First-principles data

According to vdW-DF-cx, SbSe2 (No. 12) has a net spin moment of 0.00 μB per atom.
At the HSE06 hybrid DFT level, Ruddlesden–Popper O7Sr3V2 (No. 139) shows a net spin moment of 0.00 μB per atom.
According to r2SCANh, wolframite-type scandium orthotantalate has a net spin moment of 0.00 μB per atom.
According to r2SCAN meta-GGA, AlCoSi (No. 11) has a net spin moment of 0.00 μB per atom.
According to r2SCAN+rVV10, layered lithium niobite has a net spin moment of 0.00 μB per atom.
At the r2SCAN meta-GGA level, MgNi2P4 (No. 70) shows a net spin moment of 0.00 μB per atom.
According to r2SCAN meta-GGA, GaRh2Zr (No. 139) has a net spin moment of 0.00 μB per atom.
At the DFT (PBEsol) level, SnGeO4 (Cmmm) shows a net spin moment of 0.00 μB per atom.